r2SCAN ΔSCF on r2SCAN+rVV10 geometries predicts that a B atom (in BCl2; bonded to 2 Cl, and to Si of the surface) of reacted BCl3 (split into BCl2 (on Si) and Cl (on Si)) on clean Si(100)-p(2×2) with buckled dimers (surface concentration Γ = 0.85 nm⁻²) (remark: not checked against measurements; other products may be lower; less sure, as electrons probably drifted into a level that the hole pulls down) has a B 1s CLS relative to B coordinated to 3 Cl in an isolated BCl$_3$ molecule of -3.90 eV and a B 1s final-state shift (screening part only) vs. B bonded to 3 Cl in BCl$_3$(g) of -2.93 eV.

transition-state theory on r2SCAN+rVV10 gives the reaction O-H* + HfCl4 → O-HfCl3* + HCl at a full inhibitor layer of (dimethylamino)trimethylsilane (bound by SiMe3(NMe2) + H* → SiC3H9* + C2H7N; 2.7 per nm²) on a-Al$_2$O$_3$ slab with 7.2 surface OH per nm² (1.11 nm² periodic slab, gas held at 10 Pa) (remark: not checked against measurements; one patch of a glass that a learned potential made; the slab has a lower form; with estimated vibrations) an Arrhenius activation energy referenced to the adsorbed state at 250 °C of 0.72 eV, a log10 of the forward prefactor in s⁻¹ at 250 °C, with the adsorbed state as the initial state of 13.1, a log10 of the forward rate constant from the adsorbed state (s⁻¹) at 250 °C of 6.1, a log k$_b$ (base 10, backward reaction, s⁻¹) at 250 °C of 10.2 and a log10 of the reaction probability per surface collision at 250 °C of -5.1.

transition-state theory on r2SCAN+rVV10 gives the etch step (*O)4Si + H2O(g) → (*O)3Si(OH) + *OH (H2O breaking the Si-O back bond) on bare α-quartz SiO2(0001), closed by siloxane bridges (computational cell spanning 1.44 nm² in the surface plane) (remark: this method missed its lab check on barriers; a higher saddle may lie on the way) a log10 of the reaction rate per free site in s⁻¹ from the gas phase at 1 Torr and 25 °C of -36.1, a log10 of the reaction rate per free site in s⁻¹ from the gas phase at 1 Torr and 250 °C of -20.0, a log10 of the reaction rate per free site in s⁻¹ from the gas phase at 1 Torr and 600 °C of -11.4, a log10 of the elementary-step rate constant in s⁻¹ from the adsorbed state at T = 25 °C of -30.7 and a log10 of the elementary-step rate constant in s⁻¹ from the adsorbed state at T = 250 °C of -13.6.

HSE06 on r2SCAN geometries predicts that the N vacancy at the threading screw (c-type) dislocation in GaN (space group P63mc) (Burgers vector [0001], line along [0001], lowest core structure found, one defect per 10.4 Å of line) (remark: the same calculation in r2SCAN missed its lab check in Si) has a segregation energy to the dislocation for charge state +1, sign chosen so that positive means attraction of 2.91 eV.

scalar-relativistic PBE0 gives the isolated neutral Os–Os diatomic system (ΔE = E$_{pair}$ − ΣE_atom, lowest electronic state identified) (remark: not checked against measurements) an interaction energy at a separation of 0.45 Å of 7588.4 eV, an interaction energy at a separation of 0.5 Å of 5328.3 eV, an interaction energy at a separation of 0.6 Å of 2691.5 eV, an interaction energy at a separation of 0.7 Å of 1469.4 eV, an interaction energy at a separation of 0.8 Å of 837.0 eV and an interaction energy at a separation of 0.9 Å of 489.1 eV.

HSE06+rVV10 on r2SCAN+rVV10 geometries gives single V atom on freestanding graphene with a divacancy whose 4 edge carbons each bind a single H (remark: not checked against measurements; assumes that the spin changes freely; leaving the opening costs more) a through-plane migration barrier across the sheet from the landing site of 0.74 eV.

B3LYP-D4/C-PCM gives the second transition state in the aqueous cleavage of the Si-O bond of SiF3-OSi(OH)F2 (a cluster model of SiO2) by acid hydrolysis with H3O⁺ (3 further explicit waters, etchant at 1 mol/L, associative path; at this point: Si-O breaks and 2 H transfers) a Si–O distance to the leaving group of 1.868 angstrom and an absolute value of the imaginary frequency of 547 cm⁻¹.

G₀W₀@r2SCAN + r2SCAN relaxation energies gives Be at the In position in GaInO$_4$Zn (space group R3m) (remark: a charge may not be stable; the carriers may be the host's own; the host's gap may be too narrow; the carriers probably lie mostly on the host's atoms; not converged with the cell's size; not checked against measurements) a triple donor level (3+/2+) above E$_v$ of 0.67 eV.

rev-vdW-DF2 predicts that the reaction CH2CHCCH* → CH2CHCC* + H* on Al/Co-terminated CoAl(110) (remark: this method missed its lab check) has an activation energy from the adsorbed reactant of 0.92 eV and an energy of the activated complex relative to the reactant in the gas phase of -2.21 eV.

PBEsol gives the Mo monomer on Ru(0001) with a quarter of the first-layer atoms replaced by Ag (remark: the added element's arrangement is assumed) an adatom–surface-atom exchange energy of -1.412 eV.

harmonic transition-state theory on rev-vdW-DF2 predicts that the reaction Ni(dmap)* → Ni(CH3N(CH3)CH2C(CH3)O)* + H* on Si-terminated NiSi2(111) (dmap: 1-dimethylamino-2-propoxide) (remark: this method missed its lab check on barriers; the barrier may be too low, as DFT didn't follow the whole path) has a log10 of the forward rate constant in s⁻¹ at 200 °C of -0.5, a log10 of the forward rate constant in s⁻¹ at 300 °C of 1.9, a log10 of the forward rate constant in s⁻¹ at 400 °C of 3.6 and a log10(k$_{rev}$/s⁻¹) at 300 °C, per site at unit coverages of 6.8.

LAK on r2SCAN geometries gives a Ga atom (bonded to 4 O at 1.82 to 1.85 Å) in a-InGaZnO (In:Ga:Zn = 3:1:1) (quenched, defect-free, sample ID 4) (remark: such values missed their lab check; a learned potential made the glass) a NQCC C_Q for Ga-71 of 10.8 MHz.

LDA gives polar orthorhombic HfO$_2$ (space group Pca2_1) with 6.25% of the cations replaced by La and 6.25% by Nb (no applied stress, one quasirandom Hf$_{28}$La$_2$Nb$_2$O$_{64}$ supercell, single-domain homogeneous reversal, Pbcm-mediated, O crossing from one side of the cation planes to the other) (remark: the same calculation in r2SCAN+rVV10 missed its lab check; real films switch at far lower fields) an E$_c$,int from the path's maximum slope, forward direction of 18.3 MV/cm and an intrinsic coercive field for backward switching, from the steepest slope of the energy path of 17.3 MV/cm.

binary-encounter-Bethe (BEB) theory on Hartree-Fock orbitals with an ωB97M-V threshold gives gaseous CF3 (name: trifluoromethyl radical) (remark: not checked against measurements) a total electron-impact ionization cross section Q$_{ion}$(12 eV) of 0.0319 Å², a total electron-impact ionization cross section Q$_{ion}$(15 eV) of 0.127 Å², a total electron-impact ionization cross section Q$_{ion}$(20 eV) of 0.329 Å², a total electron-impact ionization cross section Q$_{ion}$(30 eV) of 1.49 Å², a total electron-impact ionization cross section Q$_{ion}$(50 eV) of 3.07 Å² and a total electron-impact ionization cross section Q$_{ion}$(70 eV) of 3.84 Å².

r2SCAN+rVV10 predicts that the reaction Mo(CO)5* → Mo(CO)5(g) at the added Mo atom (originally bonded to 4 Mo) on Mo(110) with one atom added on the surface (simulation cell with a 1.75 nm² cross-section parallel to the surface) (remark: not checked against measurements; a ligand lies nearer to the terrace than to the adatom; a state may be metastable) has a desorption energy of the etching product of 7.18 eV.

a collision-limit estimate on CCSD(T)//PBE0-D3(BJ) predicts that the gas-phase reaction RhCp(C2Me2)(CO) → RhCp(CO) + butyne (C2Me2: 2-butyne, butyne: 2-butyne) (remark: not checked against measurements; a ground state's spin is unsure) has a log10 of an upper bound on the high-pressure rate constant in s⁻¹ at 200 °C of -2.3, a log10 of an upper bound on the high-pressure rate constant in s⁻¹ at 300 °C of 1.3 and a log10 of an upper bound on the high-pressure rate constant in s⁻¹ at 400 °C of 3.9.

r2SCAN+rVV10 predicts that a lone Al ad-atom on Co(0001) (remark: this method missed its lab check on metal adatoms) has an E$_{ad}$, free-atom reference (negative for exothermic adsorption) of -3.920 eV.

r2SCAN-D4//ωB97X-D3(BJ) gives the Ta(O)H + O channel of gas-phase TaO$_2$H dissociation (remark: not checked against measurements; a ground state's spin is unsure) a bond dissociation energy (BDE) at 0 K of 7.30 eV.

ωB97M-V//ωB97X-D3(BJ) predicts that the gas-phase dissociative electron attachment e⁻ + MoO(Me-amd)2 → MoO(Me-amd)⁻ + Me-amd (Me-amd: N,N'-dimethylacetamidinato) (remark: not checked against measurements; a ground state's spin is unsure) has a thermodynamic threshold (T = 0 K) of 4.36 eV.

PBEsol gives the Ca$_3$Hf$_2$O$_7$ member of the Ruddlesden-Popper homologous series (at zero stress) (remark: not checked against measurements) an energy relative to 2 perovskite CaHfO3 + 1 rock-salt CaO of 211.3 meV per formula unit.

RPBE//rev-vdW-DF2 predicts that the reaction 2 Ru(chd)(CO)3(g) + 3 SiH4(g) → Ru2Si3(s) + 2 C6H6(g) + 6 CO(g) + 8 H2(g) (chd: 1,3-cyclohexadiene) (remark: this method missed its lab check, putting depositions too far uphill) has an electronic contribution to the reaction energy of 1.34 eV, a reaction free energy ΔG(T = 200 °C, p$_i$ = 1 bar for each gas) of -6.27 eV, a reaction free energy ΔG(T = 300 °C, p$_i$ = 1 bar for each gas) of -7.66 eV and a reaction free energy ΔG(T = 400 °C, p$_i$ = 1 bar for each gas) of -9.05 eV.

HSE06 gives (Y,Si):HfO$_2$, tetragonal P42/nmc, 6.25% Y plus 3.12% Si cation-site substitution with compensating vacancies on 1.56% of O sites (stress-free, Hf$_{29}$Y$_2$SiO$_{63}$ SQS supercell, one configuration) (remark: the same calculation in r2SCAN+rVV10 missed its lab check; the tetragonal cell is distorted, and is tetragonal only on average) an ε$_r$^S (static, mean) of 29.2, a lowest principal static dielectric constant at constant strain of 21.0, a second-largest principal static permittivity at constant strain of 30.8 and a maximum principal value of the clamped static dielectric tensor (constant strain) of 35.8.

HSE06 gives the F-vacancy pair ($\mathrm{F_{O}}$–$\mathrm{V_{Ge}}$) in rutile GeO$_2$ (space group P4$_2$/mnm) (charge -2, spin 1/2, about Cs symmetry, nucleus: O with 2 Ge at 1.77 to 1.78 Å, 2.79 Å from the atom with the most spin, mean of 2 alike) a principal component of A(¹⁷O) with the smallest absolute value of -3.54 MHz, an intermediate-magnitude principal value of the ¹⁷O hyperfine tensor of -3.64 MHz, an oxygen-17 hyperfine interaction tensor eigenvalue farthest from zero of -13.2 MHz and a core-polarization contribution to the ¹⁷O isotropic hyperfine coupling constant of 2.36 MHz.

LAK on r2SCAN geometries predicts that an In atom (bonded to 4 O and 1 H; to 5 O without the defect; 1.90 Å from the defect) at interstitial H (charge -1; as H on metal; nearest metals In at 1.7 Å, In at 1.9 Å, In at 2.7 Å, In at 2.8 Å and In at 3.4 Å) in a-In-Zn-O (cation ratio In:Zn = 1:1) (remark: such values missed their lab check, which had only other elements; a learned potential made the glass; usually not the lowest form at this charge) has a ¹¹⁵In nuclear quadrupole coupling constant (C_Q) of 255 MHz.

r2SCAN-D4//ωB97X-D3(BJ) gives the gas-phase dissociative electron attachment e⁻ + CrOCl4 → CrOCl3⁻ + Cl (remark: not checked against measurements) a thermodynamic threshold (T = 0 K) of -3.12 eV.

LAK on r2SCAN geometries predicts that a Zn atom (bonded to 4 O; 3.99 Å from the defect) at an O vacancy holding one H (charge +1; as H on metal; the missing O was bonded to 3 Ga; nearest metals Ga at 1.7 Å, Ga at 2.7 Å, Zn at 3.2 Å, Ga at 3.3 Å and Zn at 3.5 Å) in a-InGaZnO (In:Ga:Zn = 1:2:1) (remark: such values missed their lab check; a learned potential made the glass) has a ⁶⁷Zn quadrupolar coupling constant C_Q of 38.6 MHz.

scalar-relativistic LDA predicts that a single gas-phase pair of neutral Pd and Os atoms (collision: head-on, energy: CM frame, electronic state: lowest found) (remark: not checked against measurements) has a turning-point distance for a collision energy of 300 eV of 0.959 angstrom, a turning-point distance for a collision energy of 1000 eV of 0.731 angstrom and a turning-point distance for a collision energy of 3000 eV of 0.538 angstrom.

r2SCAN+rVV10 predicts that the rutile polymorph of TiO$_2$ ((100) film at +2% biaxial strain, space group Pnn2, the ideal rutile cell's axes) (remark: not checked against measurements; functionals disagree on how polar it is; undoped rutile TiO2 comes out much too soft) has a mean polar displacement Δ_Ti along a of 0.000 angstrom, an average b-axis polar displacement of titanium atoms of 0.000 angstrom and an average polar displacement of Ti along c of 0.077 angstrom.

r2SCAN with semicore states gives an In atom (bonded to 6 O at 2.04 to 2.36 Å) in a-In-Ga-O (cation ratio In:Ga = 3:1) (quenched, defect-free, sample ID 1) (remark: such values missed their lab check, which had only other elements; a learned potential made the glass) a ¹¹⁵In nuclear quadrupole coupling constant (C_Q) of -341 MHz.

r2SCAN gives Au on Si's site in 4H-SiC (space group P63mc) (on the hexagonal site of Si, net spin 2 μB at charge -1 and 1 μB at charge -2) (remark: this method missed its lab check) a double acceptor level (1-/2-) above E$_v$ of 1.82 eV and a double acceptor level (1-/2-) below E$_c$ of 0.78 eV.

r2SCAN gives a free-standing 2.95 nm thick (110) film of RuAl (space group Pm-3m) (14 atomic layers, with 7.9 H atoms/nm² adsorbed in an ordered layer on the top face, 300 K, current along [001]) (remark: not checked against measurements; a slightly lower magnetic state may exist) a ballistic conductance per unit width at E − E$_F$ = -0.2 eV of 45.8 G₀/nm, a ballistic conductance per unit width at E − E$_F$ = -0.1 eV of 44.5 G₀/nm, a ballistic conductance per unit width at E − E$_F$ = +0.1 eV of 40.7 G₀/nm and a ballistic conductance per unit width at E − E$_F$ = +0.2 eV of 38.2 G₀/nm.

PBEsol (partly with r2SCAN force constants) + T-matrix and Boltzmann transport gives Ta at the Si position in beta-N$_4$Si$_3$ (space group P6$_3$/m) (charge state +1, free-carrier scattering neglected, defect concentration 1 × 10²⁰ cm⁻³, directionally averaged) (remark: the same calculation in r2SCAN missed its lab check on dopants that give free carriers; the defect's scattering is probably a little low; this method makes the pure crystal's conductivity far too high) a lattice thermal conductivity (T = 300 K, boundary mean free path Λ$_b$ = 20 nm) of 16.2 W/mK, a lattice thermal conductivity (T = 300 K, boundary mean free path Λ$_b$ = 100 nm) of 27.3 W/mK and a lattice thermal conductivity (T = 300 K, boundary mean free path Λ$_b$ = 1000 nm) of 37.1 W/mK.